An O atom (bonded to 3 In and 1 Zn; 3.32 Å from the defect) at an O vacancy holding one H (charge +1; as H on metal; the missing O was bonded to 3 In; nearest metals In at 2.0 Å, In at 2.1 Å, In at 2.4 Å, Ga at 3.1 Å and Zn at 3.3 Å) in amorphous In-Ga-Zn-O (In:Ga:Zn = 2:3:1) was studied in r²SCAN (remark: not checked against measurements; a learned potential made the glass; without the cell's charged background, about 0.2 eV higher per unit of positive charge; with the core hole its sign may differ), where its initial-state O 1s binding-energy shift (relative to its element's mean in the defect-free film) equals 0.18 eV and its initial-state O 1s binding-energy shift (relative to the same atom without the defect) equals 0.12 eV.
Within RPBE, an individual In adatom at the Pt(111) B-step with triangular microfacets (remark: the same calculation in r2SCAN+rVV10 missed its lab check on metal adatoms; the program warned about an electronic state) is found to have an adsorption energy at the step's foot, from the free atom (negative if bound) of -3.596 eV.
Within HSE06, the vacancy-Zr pair (Va_Sn–Zr_Sn) in tetragonal rutile SnO2 (at the lowest point of the migration energy curve) (remark: not checked against measurements) is found to have a lowest principal value of the elastic dipole (positive if it expands the crystal) (charge -4, Fermi level at the valence band top) of 15.8 eV, a middle principal value of the elastic dipole (positive if it expands the crystal) (charge -4, Fermi level at the valence band top) of 20.2 eV and a highest principal value of the elastic dipole (positive if it expands the crystal) (charge -4, Fermi level at the valence band top) of 21.2 eV.
the etch reaction of GeH(GeH3)(OH)-GeH3 with NH4⁺/HF2⁻ (germanium cluster model, Ge-Ge bond breaking, aqueous) (3 additional explicit water molecules, 1 M preassociated etchant, direct pathway without adduct formation) was studied in ωB97M-V/C-PCM//B3LYP-D4 (remark: this method missed its lab check), where its Gibbs energy of the reactant complex relative to the separated reactants (25 °C) equals 32.2 kJ/mol, its Gibbs energy of the transition state relative to the separated reactants (Ge-F forms, Ge-Ge breaks and H transfer, 25 °C) equals 138.8 kJ/mol and its Gibbs energy of the product complex relative to the separated reactants (25 °C) equals 8.6 kJ/mol.
Within optB88-vdW on rev-vdW-DF2 geometries, an ordered monolayer of the carboxylic acid C13H23F3O2 (R-COOH → RCOO* + ½ H2, R = 12,12,12-trifluorododecyl) on clean Al(111) (1-molecule cell, 3.63 molecules/nm²) (remark: not checked against measurements; a thicker slab binds a little more weakly) is found to have a reaction energy per molecule (from the uncoated surface and the gas, negative if favourable) of -3.32 eV.
Within RPBE on r²SCAN geometries, yttrium interstitial in amorphous Ta39Al14N47 (initially placed in the largest voids and relaxed, averaged over sites) (remark: not checked against measurements; a learned potential made the glass) is found to have a solution energy (against bulk Y) of -0.31 eV.
Within transition-state theory on HSE06-D3(BJ)//r²SCAN+rVV10, the reaction Sb(CH3)3(g) → Sb(CH3)2* + CH3* (dissociative adsorption; Sb(CH3)2 goes to the As atom and CH3 to the Ga atom) at two bonded surface atoms (bare Ga and bare As) on clean (110) face of GaAs (1.35 nm² supercell) (remark: r2SCAN+rVV10 missed its lab check on barriers; a higher saddle may lie on the way) is found to have a log10 of the rate of crossing the barrier in s⁻¹ (from the gas at 1 Torr, per free site, 400 °C) of -4.0, a log10 of the rate of crossing the barrier in s⁻¹ (from the gas at 1 Torr, per free site, 550 °C) of -3.1, a log10 of the rate of crossing the barrier in s⁻¹ (from the gas at 1 Torr, per free site, 700 °C) of -2.5, a log10 of the rate constant of crossing the barrier in s⁻¹ (from the adsorbed state, 400 °C) of -1.6, a log10 of the rate constant of crossing the barrier in s⁻¹ (from the adsorbed state, 550 °C) of 1.0 and a log10 of the rate constant of crossing the barrier in s⁻¹ (from the adsorbed state, 700 °C) of 2.8.
the gas-phase protolysis Al(CH3CH(CH3)O)(CH3)2 + PH3 → Al(CH3)2(PH2) + CH3CH(CH3)OH was studied in ωB97X-D3(BJ), where its Al-O distance (reacting bond in the first reactant) equals 1.70 Å, its Al-O Mayer bond order (reacting bond in the first reactant) equals 1.14, its Hirshfeld charge on the Al in the first reactant equals 0.61 e, its H-P distance (reacting bond in the second reactant) equals 1.42 Å and its H-P Mayer bond order (reacting bond in the second reactant) equals 0.98.
the gas-phase ligand exchange MoO2(acac)2 + BCl3 → MoO2(acac)Cl + BCl2OC(CH3)(CHC(CH3)(O)) (acac: acetylacetonate) was studied in PW6B95-D3(BJ)//ωB97X-D3(BJ) (remark: not checked against measurements), where its reaction enthalpy at 298 K equals -81.7 kJ/mol.
Within ωB97M-V//ωB97X-D3(BJ), the gas-phase electron-impact dissociative ionization e + Cr(CO)5(PF3) → Cr(CO)5⁺ + PF3 + 2e (remark: not checked against measurements; far from the other functionals; the double hybrid and the other functionals disagree; a ground state's spin is unsure) is found to have a thermochemical threshold energy at 0 K of 9.10 eV.
the reaction Si2H6* → 2 SiH3* on Si-terminated C54-TiSi2(111) precovered with 5.9 I per nm² (1.36 nm² cell) was studied in optB88-vdW//rev-vdW-DF2 (remark: not checked against measurements; the surface itself rearranges; the layer has a lower arrangement that the search missed), where its reaction energy (each species adsorbed separately) equals -0.13 eV.
Within PBEsol ΔSCF on r²SCAN+rVV10 geometries, a surface O atom (bonded to 2 Hf, and to C of the adsorbate; 0.2 Å above the adsorbate-free surface's top heavy atom; one of 2 alike) beside intact adsorbed CoCp(CO)2 on bare m-HfO2(001) surface (areal coverage of 0.95 per square nanometer) (remark: its lab check passed, but had no case like this; the surface is metastable, as it has a lower form; a bond of the surface opens; less sure, as electrons probably drifted into a level that the hole pulls down) is found to have a core-level O 1s binding energy (from the vacuum level of the adsorbate-free surface, calibrated to one measured line) of 537.44 eV and a core-level O 1s binding-energy shift (relative to the substrate's own line) of 1.26 eV.